Simulation summary

Task: estimate the harmonic transition-state theory on rev-vdW-DF2 result for O elimination from cyclo[CH(O)CH2CH2CHCHCH2CH2CH]* on Ir(211) to give cod* + O* (cod: 1,5-cyclooctadiene) (remark: this method missed its lab check on barriers).
Answer: log10 of the forward rate constant in s⁻¹ at 200 °C 3.2, log10 of the forward rate constant in s⁻¹ at 300 °C 5.1, log10 of the forward rate constant in s⁻¹ at 400 °C 6.4 and log₁₀(k_−1/s⁻¹), reverse step, per site with θ = 1 for each reacting adsorbate, T = 300 °C -3.8

Task: estimate the HSE06 on r2SCAN geometries result for an O atom (bonded to 4 Zn; 3.24 Å from the defect) at interstitial H (charge -1; as H on metal; nearest metals Zn at 1.6 Å, Zn at 1.7 Å, Zn at 3.2 Å, Zn at 3.2 Å and Zn at 3.2 Å) in a-Ga-Zn-O (cation ratio Ga:Zn = 1:5) (remark: such values missed their lab check; a learned potential made the glass; usually not the lowest form at this charge).
Answer: ¹⁷O quadrupole coupling constant (C_Q) -2.82 MHz

Q: What does r2SCAN-D4//ωB97X-D3(BJ) give for the reactant complex (RC) of the protolysis AlCl3(g) + N2H4(g) → Al(NH2NH)Cl2(g) + HCl(g) (in the singlet electronic state) (remark: not checked against measurements)?
A: The H − H(separated reactants) at 298 K is -168.1 kJ mol⁻¹.

Q: What does r2SCAN give for an In atom (bonded to 6 O; to 4 O without the defect; 3.91 Å from the defect) at interstitial H (charge -1; as a hydroxyl; nearest metals In at 2.5 Å, In at 2.6 Å, In at 2.7 Å, Zn at 2.8 Å and In at 2.8 Å) in a-In–Ga–Zn–O with cation ratio In:Ga:Zn = 3:1:1 (remark: such values missed their lab check, which had only other elements; a learned potential made the glass; metals trap two of the electrons, and in HSE06 such forms are almost never as stable as charge +1; includes a lasting rearrangement of the glass; the sign means little, as η is near 1)?
A: The ¹¹⁵In C_Q is -130 MHz and the quadrupole asymmetry parameter η is 1.

Task: estimate the ωB97M-V//ωB97X-D3(BJ) result for the gas-phase dissociation SiMeI3⁻ → SiMeI2⁻ + I (remark: not checked against measurements).
Answer: 0 K dissociation energy 1.63 eV

Task: estimate the rev-vdW-DF2//r2SCAN+rVV10 result for the reaction Ge (second layer) + Si (top layer) → Ge (top layer) + Si (second layer) (direct exchange between the top two layers; the two bonded atoms swap places directly, with no adatom or vacancy to help) on H-covered Si(001)-2×1, strained by +1.5% in its plane (2.44 nm² cell) (remark: not checked against measurements; a bare dimer is flat rather than buckled in some state; on this stretched face a flat dimer may be lower).
Answer: reaction energy, E(products) − E(reactants) 0.11 eV

Task: estimate the LDA result for m-phase Hf0.5Zr0.5O2 (P21/c) with a titanium content of 6.25% of all cations (lattice-matched to the polar phase's (001) plane under +2% biaxial strain, own minimum-energy orientation, cation disorder from a single Hf15Zr15Ti2O64 SQS) (remark: not checked against measurements).
Answer: mean static relative permittivity at constant strain 19.3, clamped out-of-plane static permittivity, with the long and twofold axes both in the film plane 22.5, direction-averaged optical permittivity 5.25, smallest principal component of the clamped static dielectric tensor 15.9, intermediate principal static dielectric constant (strain-clamped) 19.5 and highest principal static relative permittivity at constant strain 22.5

Q: What does ωB97M-V/SMD//B3LYP-D4 give for the aqueous cleavage of the Zr-O bond of Zr(OH)3-OSi(OH)3 (a cluster model of a silicate of Zr) by H3PO4 (3 further explicit waters, etchant at 1 mol/L, a path on which the metal first binds the new group) (remark: this method missed its lab check; the metal has fewer neighbors than in many solids, so may react far more easily than its film; the metal may hold too few waters; ωB97M-V's barriers on metals are below measured ones; forms with a further bridge, which can be much lower, were left out)?
A: The gas-phase electronic contribution to ΔG‡ at 25 °C is -58.8 kJ mol⁻¹, the continuum solvation contribution to the Gibbs energy of activation at 25 °C is 109.2 kJ mol⁻¹, the ZPE contribution to ΔG‡ at 25 °C is -2.7 kJ mol⁻¹, the thermal correction to ΔH‡ at 25 °C (ZPE not included) is -3.3 kJ mol⁻¹ and the entropic contribution (−TΔS‡) to the Gibbs free energy of activation at 25 °C is 6.5 kJ mol⁻¹.